{"compound": "amorphous In-Ga-Zn oxide (In:Ga:Zn = 1:2:1)", "system": "Zn atom (with a share of the trapped electrons; neighbours O at 1.93, 2.00 and 2.05 Å; nearest metal Zn at 2.53 Å; 3.89 Å from the defect) at interstitial H (charge -1; as a hydroxyl; nearest metals Ga at 2.5 Å, In at 2.7 Å, In at 3.0 Å, Ga at 3.1 Å and Zn at 3.1 Å)", "method": "r2SCAN", "remark": "a learned potential made the glass; it may ionize in a larger cell; metals trap two of the electrons, and in HSE06 such forms are almost never as stable as charge +1", "number of s electrons gained within the atom's sphere on introducing the defect": 0.07}
{"compound": "non-polar orthorhombic (Pbcn) Hf0.5Zr0.5O2 with Se on 3.12% of the anion sites", "system": "stress-free, one quasi-random Hf16Zr16O62Se2 cell", "method": "r2SCAN+rVV10", "remark": "not checked against measurements", "ΔE vs. Pca2_1 [meV per formula unit]": 38.9}
{"compound": "gallium zinc oxide (amorphous, 1 Ga per 2 Zn)", "system": "Ga atom (bonded to 4 O; 3.81 Å from the defect) at an O vacancy holding one H (charge -1; as H on metal; the missing O was bonded to 1 Ga and 3 Zn; nearest metals Zn at 1.8 Å, Zn at 1.9 Å, Ga at 2.3 Å, Zn at 2.4 Å and Zn at 3.3 Å)", "method": "r2SCAN", "remark": "not checked against measurements; a learned potential made the glass; metals trap two of the electrons, and in HSE06 such forms are almost never as stable as charge +1; includes a lasting rearrangement of the glass; without the cell's charged background, about 0.2 eV higher per unit of positive charge; with the core hole its sign may differ", "initial-state contribution to the Ga 1s binding energy shift from the average over Ga atoms in the defect-free film [eV]": -0.63, "initial-state gallium 1s core-electron binding energy minus that of the same atom without the defect [eV]": -0.08}
{"compound": "HCOOH* → CHOH* + O*, Ru(10-15), 1.2 chd nm⁻² precoverage", "system": "1.69 nm² cell, chd: 1,3-cyclohexadiene", "method": "r2SCAN+rVV10//rev-vdW-DF2", "remark": "the same calculation in rev-vdW-DF2 missed its lab check on clean surfaces' barriers", "E_a from the adsorbed reactant [eV]": 0.72, "E_a,rev (from separately adsorbed products) [eV]": 1.61}
{"compound": "BN", "space_group": "F-43m", "system": "N on B's site, net spin 0 μB at charge +2 and 1 μB at charge +1", "method": "DD-r2SCAN", "remark": "such values missed their lab check", "vertical emission energy for radiative electron capture at charge state +2 [eV]": 1.89, "vertical excitation energy from the defect level to the CBM, initial charge state +1 [eV]": 6.45, "vertical emission energy for radiative hole capture at charge state +1 [eV]": 0.23, "optical ionization energy (vertical) for hole detrapping from charge +2 [eV]": 4.79}
{"compound": "alpha-Al2O3", "system": "H–Zr complex (H_{i}–Zr_{Al}), charge -1, spin 1/2, about C1 symmetry, nucleus: O with 3 Al at 1.81 to 1.90 Å and 1 Zr at 2.11 Å, 2.11 Å from the atom with the most spin", "method": "DD-PBE0 on HSE06 geometries", "a_iso(¹⁷O) [MHz]": 1.97, "¹⁷O anisotropic hfi parameter (A∥ − a)/2 [MHz]": -5.27, "¹⁷O quadrupolar coupling constant C_Q [MHz]": 2.57, "site spin magnetisation (Voronoi-cell integration) [electrons]": 0.057}
{"compound": "clean β-Si3N4(0001) surface", "system": "O atom (in C5MoO5; bonded to C; one of 3 alike) of reacted Mo(CO)6 (split into C5MoO5 (on N and Si) and CO (on N and Si)), surface concentration Γ = 0.67 nm⁻²", "method": "HSE06 ΔSCF on r2SCAN+rVV10 geometries", "remark": "its lab check passed, but had no case like this; the surface is metastable, as it has a lower form; other products may be lower", "O 1s core-level binding energy (CLBE, from the surface's pre-adsorption vacuum level, aligned to one measured peak) [eV]": 538.41}
{"compound": "bixbyite In2O3", "space_group": "Ia-3", "system": "N on O's site next to Zn on In's site, charge -1, spin 1/2, on the In site with 6 O at a mean 2.19 Å, about C1 symmetry, nucleus: Zn with 5 O at 2.01 to 2.22 Å, part of the defect, 2.63 Å from the atom with the most spin", "method": "HSE06", "remark": "the sign means little, as η is near 1", "C_Q(⁶⁷Zn) [MHz]": 10.9, "EFG asymmetry (V_xx − V_yy)/V_zz": 0.98}
{"compound": "the aqueous cleavage of the Si-N bond of SiH2(NH2)-NHSiH3 (a cluster model of hydrogen-rich nitride or polysilazane) by water (helped by H3PO4)", "system": "3 further explicit waters, etchant at 1 mol/L, an alternative to the lowest path found, associative path", "method": "PBE0-D3(BJ)/SMD//B3LYP-D4", "remark": "this method missed its lab check; rough, as a constrained structure stands in for a saddle; ωB97M-V's Si-N barriers are far below those from measured etch rates", "largest free energy barrier at 25 °C measured from the reactants or any preceding minimum [kJ mol⁻¹]": 31.6}
{"compound": "reaction of [Au(NH2OH)(H2O)]⁺ with NH2OH in water to give [Au(NH2OH)2]⁺ and H2O", "system": "ligand, in any protonation state: hydroxylamine", "method": "ωB97M-V/C-PCM//B3LYP-D4 with no outer waters", "remark": "the same calculation in ωB97M-V/SMD missed its lab check", "log K for binding at 25 °C": 8.9}
{"compound": "MoC", "space_group": "P-6m2", "system": "WC-type structure", "method": "r2SCAN", "Bader charge of C on the site beside 6 Mo [e]": -1.31, "Bader charge of Mo on the site beside 6 C [e]": 1.31}
{"compound": "a free-standing (001) film of 6 cation layers cut from α-PbO2-type (Pbcn) TiO2", "system": "indexed on a 4.5 × 5.5 × 4.9 Å cell, 2×1 cell, with 3 H2O taken up on each face per 50 Å² cell", "method": "r2SCAN+rVV10", "remark": "not checked against measurements", "mean surface M–(μ_2-OH) distance [angstrom]": 2.02, "average net charge from Bader analysis of surface OH attached to 2 metal centers [e]": -0.62, "mean d(M–H2O) for surface H2O bonded to 1 cation [angstrom]": 2.15, "average Bader charge per surface H2O with 1 cation neighbor [e]": 0.03}
{"compound": "amorphous 3:1:1 indium-gallium-zinc oxide", "system": "O atom (bonded to 4 In; 2.99 Å from the defect) at an O vacancy holding one H (charge +1; as H on metal; the missing O was bonded to 3 In and 1 Zn; nearest metals In at 2.1 Å, In at 2.2 Å, Zn at 2.2 Å, In at 2.4 Å and Ga at 2.9 Å)", "method": "r2SCAN", "remark": "such values missed their lab check; a learned potential made the glass", "¹⁷O quadrupolar coupling constant C_Q [MHz]": 3.66, "electric-field-gradient (EFG) asymmetry η": 0.31}
{"compound": "OsSi", "space_group": "Pm-3m", "system": "unsupported (111) film with a thickness of 1.78 nm, made, 21 atomic planes, top and bottom surfaces terminated by silicon", "method": "r2SCAN", "remark": "this method missed its lab check on elements' work functions", "work function [eV]": 5.12}
{"compound": "bare MgO(100)", "system": "one impact of a neutral 15 eV Ar atom, incident along the normal, aimed at a point 0.1 Å from the middle of the widest gap between the top atoms, on a line that passes 1.40 Å from O at the top and 1.45 Å from Mg at the top, slab at 0 K", "method": "r2SCAN molecular dynamics", "remark": "the total energy wasn't well conserved; one trajectory, not a mean", "maximum recoil energy of any Mg target atom [eV]": 1.72, "maximum recoil energy of any O target atom [eV]": 1.52}
{"compound": "monoclinic Ga2O3", "system": "Co dopant on a Ga site (CoGa), 6-fold O-coordinated Ga site, mean distance 2.00 Å, total magnetic moment 0 μB for q = 0 and 1 μB for q = -1, metastable configuration for q = -1", "method": "DD-r2SCAN", "remark": "the spin is unsure; a lower electronic state was found", "E(0/−) - E_VBM [eV]": 3.57, "E_CBM - E(0/−) [eV]": 1.97}